We ran r2SCAN meta-GGA on Ag2Te (Cmcm, orthorhombic) and found that its crystal density is 7.113 g/cm³, its average nearest-neighbour interatomic distance is 2.711 Å, its a-axis length is 4.706 Å, its cell length b is 8.574 Å, its lattice constant c is 7.947 Å and its average distance from the Te site to its 5 nearest neighbors is 2.743 Å. As measured, Ag2Te (hessite, P21/c) has a density of 8.4 g/cm³ (calculated from X-ray cell). When Ge5Si7 (Cm, monoclinic) is calculated with DFT (PBEsol), the E_f is 0.2 eV per atom. We ran PET-OMAD-S+D3(BJ) (machine-learned potential) on ZrPt2S6 (C2/m) (remark: doubtful: it relaxed to a cell whose proportions differ from the given one's by over 8%) and found that its E_f is -0.9 eV per atom. We ran rev-vdW-DF2 on SSc4SeTe4 (R3m, rhombohedral) and found that its density of states within about 0.2 eV of the Fermi energy is 0.105 states/eV per atom.